DFT results

a dielectric-dependent hybrid+SOC predicts that a La$_{0.5}$Bi$_{0.5}$ScO$_{3}$/CaSnO$_{3}$ heterostructure, (001) orientation, at the in-plane lattice constant of La$_{0.5}$Bi$_{0.5}$ScO$_{3}$ (remark: this method failed a lab check: barrier for electrons) has an electron barrier from the first layer into the second of -0.837 eV.